First-principles data

SCAN+rVV10 predicts that Ga3Ge in Fm-3m has a formation energy from the elements of 0.20 eV/atom. RPA@r2SCAN gives Hf2RuRh in P4/mmm (remark: doubtful: it includes the strain energy of another functional's geometry) a formation energy from the elements of -0.82 eV/atom. r2SCAN+D3(BJ)-ATM gives Y2HfO5 in C2/c (remark: doubtful: it includes the strain energy of another functional's geometry) a formation energy from the elements of -3.85 eV/atom. DFT (PBEsol) gives ZrNbRuC in P-6m2 a formation energy from the elements of -0.44 eV/atom.